Computed values

| Crystal | System | Method | Remark | E_vac − E_CBM [eV] |
|---|---|---|---|---|
| platinum dioxide | 2D form | revPBE | - | 5.44 |
| SnGeO4 | sheet | PBE | - | 5.60 |
| ZrTiSn2S8 | sheet | LDA | - | 6.59 |
| MgO | sheet | RPBE | - | 1.90 |
| BiSb3S3Te3 | 2D form | HSE06 | doubtful | 4.12 |
| ordered GeSe0.5Te0.5 | 2D form | LDA | - | 3.79 |
| As2Se3 | sheet, +1.6% biaxial strain in its plane | r2SCAN | doubtful: it relaxed to a cell whose proportions differ from the given one's by over 8% | 3.64 |
| ordered Mg0.5Cd0.5Cl2 | 2D form | PBEsol | - | 3.59 |
| ordered ZrS1.5Se0.5 | 2D form, in the unit cell of Sn2S3Se | PBE+SOC | - | 5.25 |
| ordered Hf0.4Zr0.6S2 | 2D form | HSE06@PBE | - | 4.79 |
| MnPbCl2I2 | 2D form | HSE03 | - | 3.15 |
| SnGeTe2 | sheet | rev-vdW-DF2 | - | 3.97 |
| MoSeTe | sheet | HSE06 | doubtful | 3.39 |
| magnesium scandium selenide | 2D form | PBEsol | - | 4.18 |
| ordered Mg0.5Hg0.5Cl2 | 2D form | PBE | - | 5.04 |
| germanium selenide | 2D form | HSE06@PBE | - | 3.22 |
| HfZrAs2I2 | sheet | r2SCAN | doubtful | 3.61 |
| ScAsSe2Te | 2D form | r2SCAN | doubtful | 4.31 |
| GST124 | 2D form, uniaxial ε = +1% along the shortest lattice translation | LDA | doubtful | 4.62 |
| Bi2Sb2S3Te2Se | 2D form | HSE06@PBE | doubtful | 4.09 |
| ordered GeS0.5Se0.5 | 2D form, both in-plane lattice constants changed by +2.4% | HSE06@PBE | - | 3.29 |
| GeBiSbTe4 | 2D form, both in-plane lattice constants changed by -2% | WC | doubtful | 3.93 |
| NbSeI2 | 2D form, both in-plane lattice constants changed by -1.2% | PBEsol | - | 4.67 |
| ZrMo2O8 | sheet, +0.8% uniaxial strain in its plane, at right angles to a shortest lattice vector | PBEsol | - | 5.55 |